MgO [Fm-3m], Ti on Mg's site next to interstitial H, charge -1, C3v symmetry / DFT (r2SCAN) / bond length r(H–Ti) in the defect centre: 1.674 Å / total magnetic moment (spin contribution): 2 μB